r²SCAN+rVV10 predicts that Sn₃TaS₅TeSe₂ (space group Pm) has an enthalpy of formation of -0.60 eV atom⁻¹.